Calculated properties

compound & case & method & remark & d33,f piezo coefficient of a clamped thin film (c-axis direction) [pm/V] \\
\hline
Al0.67Sc0.33N (wurtzite), Ca content 8.33% and Ti content 8.33% of cation sites & zero stress, one Al24Sc16Ti4Ca4N48 special quasirandom structure (SQS), single-domain & GGA-PBEsol & the same calculation in r2SCAN+rVV10 missed its lab check; functionals disagree widely & 25.57 \\